First-principles data

Calculations on the reaction [C4H7O2]* + Mo(CO)6 → [C4H7O2]Mo(CO)5* + CO at a full inhibitor layer of butanoic acid (bound by nPrCOOH + OH* → C4H7O2* + H2O; 3.4 per nm²), less one molecule per cell, on amorphous SiO₂ with 4.1 OH/nm² (lateral cell area 1.45 nm², under 10 Pa of gas) with transition-state theory on ωB97M-V//r2SCAN+rVV10 (remark: not checked against measurements; a higher saddle may lie on the way; an unconfirmed saddle; one patch of a glass that a learned potential made; the slab has a lower form; with estimated vibrations) yield a base-10 logarithm of the per-site net rate in s⁻¹ at 150 °C, assuming no competing reactions of -6.2, a base-10 logarithm of the per-site net rate in s⁻¹ at 250 °C, assuming no competing reactions of -4.9 and a base-10 logarithm of the per-site net rate in s⁻¹ at 350 °C, assuming no competing reactions of -4.0.